[r2SCAN] Y2O2Se in P-3m1: volume per atom = 17 Å³/atom